DFT results

Ga(CH3)3 on bare Ni(100), coverage 1.04 per nm², intact by r²SCAN+rVV10 (remark: at best metastable, as a reacted form is lower in r2SCAN+rVV10) -> shortest bond from adsorbate Ga to surface Ni 2.38 Å, shortest bond from adsorbate C to surface Ni 2.19 Å, largest change in Ga-C bond length on adsorption 0.139 Å, largest change in C-H bond length on adsorption 0.024 Å